DFT results

[ωB97X-D3(BJ)] gaseous Ir(C5Me5)(CO), name: carbonyl(pentamethylcyclopentadienyl)iridium (remark: a ground state's spin is unsure): energy of zero-point vibrations = 6.307 eV
[ωB97M-V//ωB97X-D3(BJ)] reactant complex of the gas-phase reaction HN(CH3)2 + Si(NH2)(OSiH3)3 → NH3 + Si(OSiH3)3(N(CH3)2), singlet; second reactant: a molecular model of an amino group on oxide; surface modeled: silicon oxynitride (remark: not checked against measurements): enthalpy relative to the separated reactants at 298 K = -27.2 kJ/mol
[r2SCAN+rVV10] hydroxylated wurtzite ZnO(0001) slab carrying 5.6 bridging OH groups per square nanometer, band of the bend of OH bonded to Mo and Zn (the higher in wavenumber of 2 such; one mode per cell) at the reacting site after the step O-H* + MoO2Cl2 → O-MoO2Cl* + HCl, simulation cell of 1.1 nm² (remark: not checked against measurements; the slab has an unscreened polarization field; the product may have lower forms): IR band intensity per simulation cell (electric field along the surface normal) = 20 km/mol
[r2SCAN+rVV10] one Fe atom on free-standing monolayer 1H-WS2 with two S vacancies, one in each face and as close as they can be, where it lands (remark: this method missed its lab check): atom-to-midplane distance of the sheet = 1.86 Å
[scalar-relativistic r2SCAN] an isolated pair of neutral C and Pt atoms, lowest electronic state found, head-on collision, by centre-of-mass energy (remark: not checked against measurements; lacks spin-orbit coupling, which matters here): minimum internuclear distance at a collision energy of 1 eV = 1.281 Å, minimum internuclear distance at a collision energy of 3 eV = 1.249 Å, minimum internuclear distance at a collision energy of 10 eV = 1.166 Å, minimum internuclear distance at a collision energy of 30 eV = 1.032 Å, minimum internuclear distance at a collision energy of 100 eV = 0.840 Å
[RPBE//rev-vdW-DF2] loss of one Cl atom from adsorbed Al(CH3)2Cl2 to the Al/Ni-terminated NiAl(110) surface, leaving Al(CH3)2Cl* and Cl* (remark: this method puts whole depositions too far uphill): energy of reaction with all species adsorbed separately = 0.25 eV
[r²SCAN] Al (Fm-3m), B migration by the interstitial mechanism, at the highest saddle for diffusion in three dimensions, B next to 6 Al: Bader charge on B = -3.12 e, volume of the B atom's Bader basin = 20.5 Å3
[RPBE] diffusion of the interstitial O along the coincidence interface of Al3Sc(111) with Ti-terminated TiN(111), near-coincidence 1:4 cell, rotated through 0°, TiN layer under -3.4% and -3.4% in-plane strain (remark: the same calculation in r2SCAN missed its lab check; an idealized interface): ΔE_seg (reference: same defect in bulk Al3Sc, negative = segregation favored) = -0.38 eV
[HISS] O_i defect in amorphous In-Zn oxide, cation ratio In:Zn = 1:3, at a site where it rests at charge 0 as a peroxide ion, with O bonded to Zn at 2.07 Å, In at 2.28 Å, In at 2.41 Å, and O bonded to Zn at 2.05 Å, Zn at 2.10 Å, In at 2.22 Å (remark: a learned potential made the glass; not checked against measurements, and a related check on crystals missed; a single hole may be bound too weakly; one site in one model; includes a lasting rearrangement of the glass): U_eff = -0.02 eV
[r²SCAN] indium(III) phosphide (F-43m, #216), ordered alloy with carbon at a site fraction x = 1/8 on the phosphorus sublattice, neutral In8P7C supercell, space group F-43m, uniaxial tension along [111], all other stress components relaxed: relative change in volume ΔV/V0 under 1% tensile strain = 0.5 %, relative change in volume ΔV/V0 under 2.5% tensile strain = 1.2 %, relative change in volume ΔV/V0 under 5% tensile strain = 2.4 %, relative change in volume ΔV/V0 under 7.5% tensile strain = 3.7 %, relative change in volume ΔV/V0 under 10% tensile strain = 5.3 %, relative change in volume ΔV/V0 under 12.5% tensile strain = 7.2 %
[rev-vdW-DF2] the reaction Mo(CH3NCH2)(N(CH3)2)* → Mo(N(CH3)2)* + CH3NCH2* on Si-terminated Mo3Si(110) (remark: this method missed its lab check): barrier height from the adsorbed reactant to the transition state = 1.20 eV
[TASK on r2SCAN+rVV10 geometries] MFM capacitor at V = 0 (film: Pca21 Hf0.5Zr0.5O2 (111), both electrodes: Ru (0001)), thickness: 6 cation planes, alloy: ordered, electrodes: hcp Ru strained to the film, model: abrupt single-domain, P reference: cubic fluorite, top interface: +1/2 H per outermost cation, P direction: bottom to top (remark: not checked against measurements): shift in the top-electrode electron injection barrier, referenced to the stoichiometric interface = -0.09 eV
[r2SCAN+rVV10] one N2 molecule on free-standing single-layer graphene with one O-substituted nanopore (six C atoms of one ring removed, 6 edge C → O) (remark: r2SCAN+rVV10 missed its lab check on the few such cases measured): ETS − E_sheet − E_gas for permeation = 0.080 eV, adsorption energy at the physisorption minimum (negative for binding) = -0.130 eV, permeation barrier height E(TS) − E(physisorbed) = 0.211 eV
[r²SCAN] tetragonal copper dialuminide (I4/mcm, #140), Zr diffusing by the vacancy mechanism, substitutional on the Al site, paired with V_Al (remark: not checked against measurements): binding energy of the solute–vacancy pair (positive values mean binding) = 1.29 eV
[r2SCAN+rVV10+SOC] an adatom of H on free-standing monolayer 2H-WS2 (remark: the same atoms are lower as another defect; such values missed their lab check): ε(0/+) − Ev = 0.80 eV, Ec − ε(0/+) = 0.91 eV, (+1/0) charge transition level relative to the vacuum level = -4.93 eV
[PBEsol ΔSCF on r2SCAN+rVV10 geometries] clean NiSi(010) (Pnma setting, b the shortest axis), surface Ni atom (bonded to 4 Si, and to C of the adsorbate; 0.3 Å above the adsorbate-free surface's top heavy atom) beside intact adsorbed CO, adsorbed at a surface density of 0.89 × 10¹⁴ per cm² (remark: its lab check passed, but had no case like this; the thin slab distorts; the surface is metastable, as it has a lower form; its calibration, in a metal, may not carry over): binding energy of the Ni 2p3/2 photoemission line (zero at the Fermi level, calibrated using one measured line) = 853.64 eV
[PBE0-D3(BJ)//ωB97X-D3(BJ)] electron-attachment-induced cleavage of vapor-phase FeO(OH) into neutral Fe(OH) and the atomic oxygen anion (remark: not checked against measurements; a ground state's spin is unsure): Eth (thermochemical, 0 K) = 3.01 eV
[PBE0-D3(BJ)//ωB97X-D3(BJ)] gaseous AlH2Cl, name: chlorodihydridoaluminium: vertical ionization potential = 10.89 eV, adiabatic IE = 10.55 eV
[rev-vdW-DF2] reaction Mo((CH3)3CN)2(C2H4)Cl* → Mo((CH3)3CN)2Cl* + C2H4* on Mo(110) (remark: this method puts whole depositions too far uphill): energy of reaction with all species adsorbed separately = -0.26 eV
[B3LYP-D4/C-PCM] first transition state in the aqueous oxidation of the Si-Ge bond of SiH(GeH3)F-GeH3 (a cluster model of SiGe) by peracetic acid, 3 further explicit waters, etchant at 1 mol/L, multistep oxidation; at this point: Si-O forms and H transfer: Si–Ge distance to the leaving group = 2.402 Å, magnitude of the imaginary vibrational frequency = 276 cm⁻¹, d(Si–O) of the forming bond = 2.091 Å, ∠(incoming group···central atom–leaving group) = 82 degrees
[r²SCAN] low-density amorphous InGaZnO4 (4.75 g/cm³), O atom (bonded to 2 Ga and 1 Zn; 2.74 Å from the defect) at interstitial H (charge -1; as a hydroxyl; nearest metals Zn at 2.5 Å, In at 2.8 Å, Ga at 2.9 Å, In at 2.9 Å and Ga at 3.5 Å) (remark: not checked against measurements; a learned potential made the glass; it may ionize in a larger cell; metals trap two of the electrons, and in HSE06 such forms are almost never as stable as charge +1; includes a lasting rearrangement of the glass; without the cell's charged background, about 0.2 eV higher per unit of positive charge; with the core hole its sign may differ): O 1s binding energy shift in the initial-state approximation, relative to the O mean in the pristine film = 0.31 eV, O 1s binding energy shift in the initial-state approximation, relative to the same atom without the defect = 0.10 eV
[r²SCAN] a-InGaZnO (In:Ga:Zn = 1:2:1), O atom (neighbours Ga at 1.84 Å (which has 4 O), Zn at 2.02 Å (4 O), In at 2.19 Å (6 O), In at 2.46 Å (5 O); 2.84 Å from the defect) at an O vacancy (charge +1; the missing O was bonded to 1 In, 1 Ga and 1 Zn; nearest metals In at 1.9 Å, Zn at 2.0 Å, Ga at 2.7 Å, Zn at 3.4 Å and Ga at 3.5 Å) (remark: a learned potential made the glass; it may ionize in a larger cell; this form is never the stable one in HSE06): s-orbital spin population in the atom's PAW sphere = 0.010 electrons, p-orbital spin population in the atom's PAW sphere = 0.049 electrons
[HSE06 on r2SCAN+rVV10 geometries] Nb:ZrO2, tetragonal P42/nmc, 12.5% cation-site substitution with 3.12% cation-site vacancies as charge compensation, stress-free, Zr27Nb4O64 SQS supercell, one configuration (remark: not checked against measurements): calculated Eg (counting any defect levels) = 4.69 eV
[ωB97X-D3(BJ)] reactant complex of the gas-phase reaction Hf(CH3O)3Cp + HOSiH2OSiH2OH → Hf(OSiH2OSiH2OH)(CH3O)2Cp + CH3OH, singlet; path: direct proton transfer from the second OH; second reactant: a molecular model of a pair of neighbouring silanols; surface modeled: silica: MBO of the shorter H–O bond formed by the reaction = 0.06, H–O bond length (longer bond formed by the reaction) = 1.90 Å, Mayer bond order of the longer H-O bond formed in the reaction = 0.09
[r2SCAN-D4//ωB97X-D3(BJ)] gaseous ReBr4, name: rhenium tetrabromide (remark: not checked against measurements): vertical ionization potential = 7.95 eV, adiabatic IE = 7.55 eV, EA (vertical) = 2.41 eV, AEA = 3.22 eV, VDE of the anion = 3.90 eV
[LC-ωPBE-D3(BJ)/SMD//B3LYP-D4] the aqueous oxidation of the Si-Sn bond of Si(OH)3-SnH3 (a cluster model of SiGeSn) by peracetic acid, 3 further explicit waters, etchant at 1 mol/L, multistep oxidation (remark: this method missed its lab check; the change with temperature is unreliable): per-bond log10 TST rate (rate in s⁻¹) for 1 M etchant at T = 80 °C = -1.4
[optB88-vdW on rev-vdW-DF2 geometries] bare (001) surface of the monoclinic polymorph of WO3, ordered monolayer of the amine C8H19N (R-NH2 → RNH2*, R = octyl) (remark: not checked against measurements; a small difference, which magnifies errors): reaction energy per additional molecule as coverage goes from 1.84 to 3.69 nm⁻² (negative if favourable) = -2.5 eV
[ωB97M-V//ωB97X-D3(BJ)] the gas-phase dissociation SiH(OSiH3)⁻ → Si(OSiH3) + H⁻ (remark: not checked against measurements): reaction energy for dissociation at 0 K = 3.02 eV
[PBE0-D3(BJ)//ωB97X-D3(BJ)] the gas-phase dissociative electron attachment e⁻ + Ge2H4 → GeH2⁻ + GeH2, parent molecule: digermene (remark: not checked against measurements): Eth (thermochemical, 0 K) = 0.79 eV
[r2SCAN-D4/SMD//B3LYP-D4] Zr-N bond-breaking reaction in wet etching of an oxidized zirconium nitride surface (modeled as the cluster Zr(OH)3-NH2) by aqueous HCl, pathway with the new ligand coordinating to the metal first, 3 additional explicit waters, preformed etchant complex at 1 mol/L (remark: this method missed its lab check; the change with temperature is unreliable; the metal has fewer neighbors than in many solids, so may react far more easily than its film; the metal may hold too few waters; ωB97M-V's barriers on metals are below measured ones): log10 of the per-bond transition state theory rate in s⁻¹ at 80 °C with 1 M preformed etchant complex = 4.8
[transition-state theory on rev-vdW-DF2//r2SCAN+rVV10] a-Si3N4 with 4.3 NH2/nm² and 4.3 NH/nm², reaction APTES → SiC9H23NO3* (in which the surface's N-Si bond parts; APTES = (3-aminopropyl)triethoxysilane), in-plane cell area 1.16 nm², pressure of the gas 10 Pa (remark: this method missed its lab check on sticking probabilities; its edge-sharing tetrahedra may be unusually reactive; one patch of a glass that a learned potential made; other bonds change too; the slab has a lower form; with estimated vibrations): log10(k_−1/s⁻¹) for the reverse step at 250 °C = -3.4
[r2SCAN+rVV10] AlN in the flat-layer P6_3/mmc-type hexagonal structure (planarity imposed), 4.17% of cation sites occupied by B, stress-free, Al46B2N48 SQS supercell, one configuration: V per cation = 19.17 Å3, c-to-a ratio = 1.292